ωB97M-V//ωB97X-D3(BJ) predicts that the product complex of the gas-phase ligand exchange Ir(EtCp)(CO)2 + Al(CH3)3 → Ir(CH3)(CO)2 + Al(EtCp)(CH3)2 (spin multiplicity 1) (remark: not checked against measurements) has a relative enthalpy at 298 K (vs. separated reactants) of -3.8 kJ mol⁻¹.
PBE0-D3(BJ)//ωB97X-D3(BJ) gives the reactant-side complex (gas-phase ligand exchange, ReF₆ + AlH(CH₃)₂ → ReHF₅ + Al(CH₃)₂F) (S = 1/2) (remark: not checked against measurements; strong spin-orbit coupling is left out) a relative enthalpy at 298 K (vs. separated reactants) of -21.0 kJ mol⁻¹.
PBE0-D3(BJ)//ωB97X-D3(BJ) gives the post-reactive complex for WBr₅ + AlCl₃ → WBr₄Cl + AlBrCl₂ (ligand exchange, gas phase) (S = 1/2) (remark: not checked against measurements; strong spin-orbit coupling is left out) a relative enthalpy at 298 K (vs. separated reactants) of -105.3 kJ mol⁻¹.
PBE0-D3(BJ)//ωB97X-D3(BJ) gives the pre-reaction complex of the gas-phase oxidative addition RuCl₂(CO)₂ + H₂O → RuH(OH)Cl₂(CO)₂ (spin multiplicity 1) (remark: not checked against measurements) a relative enthalpy at 298 K (vs. separated reactants) of -104.8 kJ mol⁻¹.
r²SCAN-D4//ωB97X-D3(BJ) predicts that the reactant complex of the gas-phase oxygen transfer Rh(EtCp) + N2O → RhO(EtCp) + N2 (triplet multiplicity) (remark: not checked against measurements) has a relative enthalpy at 298 K (vs. separated reactants) of -108.7 kJ mol⁻¹.
PBE0-D3(BJ)//ωB97X-D3(BJ) predicts that the product complex of the gas-phase ligand exchange SiH2(CH2CH3)(N(CH3)2) + Zn(C2H5)2 → SiH(CH2CH3)2(N(CH3)2) + ZnH(C2H5) (spin multiplicity 1) (remark: not checked against measurements) has a relative enthalpy at 298 K (vs. separated reactants) of -69.7 kJ mol⁻¹.
ωB97M-V//ωB97X-D3(BJ) gives the reactant complex of the gas-phase addition MoO2(acac)2 + CH3OH → MoO(CH3O)(acac)2(OH) (singlet; acac: acetylacetonate) (remark: not checked against measurements) a relative enthalpy at 298 K (vs. separated reactants) of -33.7 kJ mol⁻¹.
ωB97M-V//ωB97X-D3(BJ) gives the product complex of the gas-phase ligand exchange AlH(C2H5)2 + AlH3 → AlH2(C2H5) + AlH2(C2H5) (spin multiplicity 1) (remark: not checked against measurements) a relative enthalpy at 298 K (vs. separated reactants) of -142.3 kJ mol⁻¹.
PW6B95-D3(BJ)//ωB97X-D3(BJ) gives the reactant adduct in the vapor-phase protolysis step WO₂Cl₂ + CH₃CH₂OH → WO₂(CH₃CH₂O)Cl + HCl (spin multiplicity 1) (remark: not checked against measurements) a relative enthalpy at 298 K (vs. separated reactants) of -52.3 kJ mol⁻¹.
ωB97M-V//ωB97X-D3(BJ) gives an intermediate of the gas-phase ligand exchange Ru(CH3)Cp(CO)2 + GeH4 → RuHCp(CO)2 + GeH3CH3 (singlet, whose only reacting bonds are the old Ru-C and the new Ru-H) (remark: not checked against measurements) a relative enthalpy at 298 K (vs. separated reactants) of 178.6 kJ mol⁻¹.
PBE0-D3(BJ)//ωB97X-D3(BJ) gives the pre-reaction complex of the gas-phase oxidative addition Pt(CH₃)₂ + H₂S → PtH(CH₃)₂(SH) (spin multiplicity 1) (remark: not checked against measurements) a relative enthalpy at 298 K (vs. separated reactants) of -83.3 kJ mol⁻¹.
PW6B95-D3(BJ)//ωB97X-D3(BJ) predicts that the product complex of the gas-phase ligand exchange Ni(CH2CHCH2)Cp + SiH2I2 → NiCpI + SiH2ICH2CHCH2 (spin multiplicity 1) (remark: not checked against measurements) has a relative enthalpy at 298 K (vs. separated reactants) of -63.9 kJ mol⁻¹.